Calculated properties

Formula & Symmetry & Case & Theory & Remark & Calculated bandgap narrowing [eV] & Valence band maximum relative to that of the perfect crystal [eV] & E_CBM − E_CBM(perfect crystal) [eV] \\
\hline
cadmium(II) telluride (CdTe) & F-43m, no. 216 & three-layer (111) twin lamella, for the pair of interfaces, repeat distance 57 Å & r2SCAN meta-GGA & not checked against measurements; a shift away from the gap comes only from the repetition & -0.004 & 0.003 & 0.007 \\